DFT results

- Ag2AuSn (No. 156), cell parameters taken from Ag2CuSn: PBEsol DOS within ~0.2 eV of EF 0.327 states/eV per atom
- Co2Pd3Fe (Pmm2), -1.5% uniaxial strain along [001], other dimensions held: AM05 DOS within ~0.2 eV of EF 0.991 states/eV per atom, spin polarization near the Fermi level -72.50 %, maximum spin magnetic moment on a single atom 2.914 μB
- Fe3Pd (No. 10): PBEsol DOS within ~0.2 eV of EF 0.776 states/eV per atom, Fermi-surface average of vF 3.346 10⁵ m/s, spin polarization near the Fermi level -52.97 %, maximum spin magnetic moment on a single atom 2.681 μB
- CoCuSn2 (P-3m1): rSCAN DOS within ~0.2 eV of EF 0.586 states/eV per atom, Fermi-surface average of vF 6.059 10⁵ m/s
- Ti6IrCu (I4/mmm): r²SCAN DOS within ~0.2 eV of EF 0.915 states/eV per atom
- Hf4C2AsSe (P-6m2), -2.25% biaxial strain in the (0001) plane, other dimensions held: v2-sregTM DOS within ~0.2 eV of EF 0.293 states/eV per atom
- RhCoHgAl (No. 216), cell parameters taken from RhCoZnAl: LDA DOS within ~0.2 eV of EF 0.555 states/eV per atom, Fermi-surface average of vF 3.629 10⁵ m/s, maximum spin magnetic moment on a single atom 0.000 μB
- MnTiVO4 (Cm): v2-sregTM (remark: doubtful: the average over energy may be far from the value at the Fermi level itself, and can even change the other way) DOS within ~0.2 eV of EF 0.212 states/eV per atom